1. α-Al2O3 [R-3c], zirconium dopant on an aluminum site complexed with a chlorine dopant on an oxygen site (Zr_Al–Cl_O), charge +1, spin 1/2, about C1 symmetry, nucleus: Cl with 3 Al at 2.13 to 2.27 Å and 1 Zr at 2.39 Å, part of the defect, 2.39 Å from the atom with the most spin: HSE06 (remark: the isotropic part lacks core polarization; in a test radical the isotropic part was over 25% off the all-electron value) ³⁵Cl HFC tensor principal component (smallest in magnitude) 0.92 MHz, intermediate-magnitude principal value of the ³⁵Cl hyperfine tensor -1.61 MHz, ³⁵Cl principal hyperfine coupling constant of largest magnitude -3.76 MHz